Calculated properties

triclinic C$_{10}$H$_{18}$Br$_2$N$_4$S$_2$Sn (P$\bar{1}$, No. 2) was studied in rVV10 (remark: doubtful: the cell's symmetry or starting geometry may have kept it from a lower structure), where its directionally averaged hole effective mass (harmonic mean) equals 4.265 mₑ.
Within rev-vdW-DF2, hexagonal xenon (P6$_3$/mmc, No. 194) (external pressure of 2 GPa) is found to have a directionally averaged hole effective mass (harmonic mean) of 1.022 mₑ.